Simulation summary

Task: estimate the r2SCAN result for the Co3Ti2Y(110) surface [P4/mmm, #123] (8.4 Å film).
Answer: computed band gap 0.0 eV